Computed values

An O atom (bonded to 1 In and 2 Ga; 2.74 Å from the defect) at an O vacancy holding one H (charge +1; as H on metal; the missing O was bonded to 2 Ga and 1 Zn; nearest metals Ga at 1.8 Å, Zn at 2.0 Å, Ga at 2.7 Å, Zn at 3.1 Å and Zn at 3.6 Å) in a-InGaZnO4 (low density, 5.24 g/cc) was studied in HSE06 on r2SCAN geometries (remark: such values missed their lab check; a learned potential made the glass), where its oxygen-17 quadrupolar coupling C_Q equals 5.33 MHz.